We ran LAK ΔSCF on r2SCAN geometries on a Zn atom (neighbours O at 1.95, 1.98, 2.03, 2.10 and 2.46 Å; nearest metal Zn at 2.70 Å) in amorphous InZnO_x (In/Zn = 1/2) (defect-free, quenched sample 3) (remark: not checked against measurements; a learned potential made the glass) and found that its Zn 2p chemical shift in binding energy, referenced to the average of all Zn sites in the defect-free film is 0.03 eV. We ran r2SCAN+rVV10//rev-vdW-DF2 on the reaction (CH3)3CNH2* → CH3C(CH2)(CH3)NH2* + H* on Ir(111) precovered with 1.9 (Cp) per nm² (1.61 nm² cell) (remark: the same calculation in rev-vdW-DF2 missed its lab check on clean surfaces' barriers; the layer has a lower arrangement that the search missed) and found that its transition-state energy relative to the adsorbed reactant is 0.80 eV. We ran PW6B95-D3(BJ)//ωB97X-D3(BJ) on the gas-phase abstraction Pt(CH3)3Cp + NH2 → Pt(CH2)(CH3)2Cp + NH3 (remark: the same calculation in ωB97M-V missed its lab check on activation energies) and found that its H(TS) − H(separated reactants) at 298 K on the doublet (S = 1/2) surface is 14.1 kJ mol⁻¹. When the reaction MoH2Cp2* → MoHCp2* + H* on Mo(110) is calculated with optB88-vdW//rev-vdW-DF2 (remark: the same calculation in rev-vdW-DF2 missed its lab check; it probably has a faster way to split), the transition-state energy referenced to the vapor-phase reactant is -4.28 eV.